First-principles data

When a B-for-C substitution (B_C) in ZnTa₃C₂ (P6₃/mmc, hexagonal) (substituted fraction x = 1/16) is calculated with r²SCAN, the substitution energy is 0.14 eV.
We ran GGA-PBEsol on a N-for-O substitution (N_O) in a sheet of Sn₂CdO₂Br₂ (doped with 10% nitrogen) and found that its electron affinity is 5.50 eV.
When a Cd-for-Cu substitution (Cd_Cu) in Cu₂LaSb₂Se₂O₄ (Fmmm, orthorhombic) (substituted fraction x = 1/6) is calculated with r²SCAN+rVV10 (remark: doubtful: the average over energy may be far from the value at the Fermi level itself, and can even change the other way), the density of states within about 0.4 eV of the Fermi level is 0.205 states/eV per atom.
When the (101̄0) facet of ZrTl₂F₆ (P3̄m1, trigonal) (5.3 Å thick) is calculated with r²SCAN, the surface energy is 0.17 J/m².
We ran r²SCANh on La2CoCrO6 (R-3) (remark: doubtful) and found that its calculated widest gap near the Fermi level is 2.297 eV and its calculated gap between filled and empty levels is 2.297 eV.
When a neutral Pd antisite on the P site (Pd_P) in PdBaP (P6̄m2, hexagonal) (24-atom supercell, elemental reference states) is calculated with SevenNet-l3i5 (machine-learned potential), the formation energy is 1.33 eV.
We ran mBJ on a neutral missing Sc atom (v_Sc) in ScLiNa₂Cl₆ (R3, rhombohedral) (40-site supercell) and found that its net spin moment of the cell is 3 μB and its largest spin moment on one atom is 0.523 μB.
We ran GGA-PBEsol on Ru substituting for Al in AgAlO2 (P63/mmc) (1 in 8) and found that its net spin moment of the cell is 1 μB and its largest spin moment on one atom is 0.663 μB.
When Mg₂PbBa₃F₁₂ (Amm2, orthorhombic) is calculated with GAM (remark: doubtful: it includes the strain energy of another functional's geometry), the formation energy is -3.50 eV per atom.
We ran r²SCAN on a Ge-for-P substitution (Ge_P) (site 2 of 2) in TiLiP₂O₇ (P2₁, monoclinic) (substituted fraction x = 1/8) and found that its substitution energy is 1.69 eV.
When a Bi-for-Se substitution (Bi_Se) (site 3 of 3) in SnPb₄S₂Se₃ (R3m, rhombohedral) (substituted fraction x = 1/12) is calculated with HSE (remark: doubtful: it includes the strain energy of another functional's geometry), the substitution energy is 2.14 eV.
We ran LC-ωPBE on GaAl3SbPAs2 (Amm2) and found that its bulk modulus is 86 GPa.
When the (100) facet of Ga₅N₂P₃ (Imm2, orthorhombic) (7.1 Å thick) is calculated with HSE, the ionization energy is 5.96 eV.
When the (100) facet of Ni₂SrSi (Pmmn, orthorhombic) (6.0 Å thick) is calculated with r²SCAN+rVV10, the density of states within about 0.2 eV of the Fermi level is 0.621 states/eV per atom.
We ran r²SCAN on the (112̄0) facet of YH₂Cl (P6/mmm, hexagonal) (7.6 Å thick) and found that its electron affinity is 3.16 eV.
When the (112̄0) facet of ordered Li₃As₀.₅Sb₀.₅ (P6̄m2, hexagonal) (9.0 Å thick) is calculated with mBEEF, the electron affinity is 2.96 eV.
When Ta substituting for Ti in Ti2Rh (I4/mmm) (1 in 18) is calculated with r²SCAN, the substitution energy is 0.43 eV.
We ran r²SCAN+D3(BJ)-ATM on a 2D slab of SrHI (P4/nmm, tetragonal) (2 monolayers) and found that its ionization energy is 6.57 eV.
When AuAg₃La₄ (P4/mmm, tetragonal) is calculated with r²SCAN, the density of states within about 0.4 eV of the Fermi level is 0.933 states/eV per atom.
We ran HSEsol on Ca₄Zn₂N₂BiSb (Pm, monoclinic) and found that its hole mass (harmonic mean over directions) is 0.160 m_e and its energy of mixing from Ca2ZnNBi and Ca2ZnNSb in the P21/m structure is 1.139 meV/atom.
We ran DFT-LDA on a Cd-for-Sc substitution (Cd_Sc) in Sc₂SrO₄ (Fd3̄m, cubic) (substituted fraction x = 1/8) and found that its net spin moment of the cell is 0.935 μB and its largest spin moment on one atom is 0.130 μB.
When a neutral missing Co atom (v_Co) in Al₄NiPtCo₂ (R3̄m, rhombohedral) (32-site supercell) is calculated with GGA-PBEsol, the density of states within about 0.4 eV of the Fermi level is 0.489 states/eV per atom, the spin polarisation near the Fermi level is -11.03 %, the net spin moment of the cell is 3.35 μB and the largest spin moment on one atom is 0.488 μB.
When a 2D slab of TaVCSe₂ is calculated with GAM (remark: doubtful), the work function is 4.57 eV.
When the (001) facet of CdTlBr₃ (Pnma, orthorhombic) (22.8 Å thick) is calculated with HSE, the mean distance to the nearest neighbour is 2.851 Å, the distance between the film's outermost nuclei is 22.08 Å and the shortest distance between two atoms is 2.666 Å.
We ran GGA-PBEsol on the (112̄0) facet of La₂Ca₃ (R3̄m, rhombohedral) (5.6 Å thick) and found that its calculated band gap is 0.00 eV.
When the (110) surface of MnCo2Ga3 (P4/mmm) (5.9 Å film) is calculated with GGA-PBEsol, the magnetic moment is 0.62 μB per atom.
We ran DFT-LDA on a neutral Sb-on-Se antisite (next to 1 Al and 2 Sb) in AlSbSe4 (C2/m) (36-atom cell) and found that its density of states within about 0.4 eV of the Fermi level is 0.371 states/eV per atom.
When ordered Al₀.₂₅Ga₀.₇₅Te₀.₂₅S₀.₅Se₀.₂₅ (Cm, monoclinic) is calculated with DFT-LDA (remark: doubtful: it includes the strain energy of another functional's geometry), the formation energy is -0.64 eV per atom.
When the (0001) facet of Cu₂Rh (P3̄m1, trigonal) (12.5 Å thick) is calculated with HSE12s, the density of states within about 0.2 eV of the Fermi level is 0.406 states/eV per atom.
We ran GGA-PBEsol on a neutral native Mn interstitial (Mnᵢ) in CrMnCsF₆ (P312, trigonal) (27-site supercell) and found that its net spin moment of the cell is 31 μB and its largest spin moment on one atom is 4.539 μB.
When a F-for-C substitution (F_C) (6-fold site) in Al₆C₃N₂ (R3̄m, rhombohedral) (substituted fraction x = 1/12) is calculated with DFT-LDA, the calculated gap between filled and empty levels is 0.000 eV.
When a neutral Te antisite on the Cd site (Te_Cd) (site 3 of 3) in Cd₃PbSe₂Te₂ (Pm, monoclinic) (32-site supercell) is calculated with HSE, the mean outward shift of the defect site's first shell of neighbours is 0.168 Å and the largest shift of a host atom is 0.571 Å.